{"compound": "As_Ga defect near the Al2O3/In0.5Ga0.5As(001) interface with cation termination", "system": "3.1 Å into the In0.5Ga0.5As from interface 1, its upper cation-terminated (001) face against Al2O3", "method": "DFT (r2SCAN)", "remark": "one site in one model; shallow levels aren't counted", "stable charge state across the In0.5Ga0.5As band gap [e]": 1}